DFT results

* Cr2Se3S (P3m1): r²SCAN+rVV10 shifted to the HSE06 gap calculated onset–gap separation (E_onset − E_gap) 0.18 eV, threshold energy for direct absorption of 10 per micrometer 0.83 eV, absorption coefficient at 589 nm from direct transitions 25 per μm, ideal PCE at 0.5 μm absorber thickness (direct transitions only) 8.2 %
* monoclinic La2FeGaO6 (P21/c): r²SCAN+U shifted to the HSE06 gap refractive index at 589 nm nearly normal to the ab plane 2.19, refractive index at 589 nm for light polarized at 10° to b 2.19, 589 nm refractive index along an indicatrix axis inclined at 10° to a 2.22
* tetragonal Fe5Ni4 (I4/mmm): r²SCAN + spin-orbit coupling Ni orbital moment for magnetization along the c axis 0.057 μ_B, orbital contribution to the Ni magnetic moment with spins oriented along the a axis 0.049 μ_B
* monoclinic KAgPuBr5 (C2/c): r²SCAN+U m(Pu) 4.82 μ_B